With r2SCAN+U+rVV10, we obtain for FeVSbO6 (P4_2nm, no. 102) a crystallographic density Dx of 5.67 g/cm³ and a ΔE vs. competing phases of -6 meV atom⁻¹.
Calculations on zirconium tritelluride (P2_1/m, no. 11) with r2SCAN+rVV10 yield a crystal elongation from the Wulff construction of 1.88, a flatness of the equilibrium crystal habit of 1.655, a dominant facet family's share of the equilibrium crystal shape (ECS) area of 43 %, a ⟨γ⟩_Wulff of 0.33 J/m^2, a ΔEf (5 nm particle) of -0.740 eV atom⁻¹ and an equilibrium morphology sphericity of 0.80.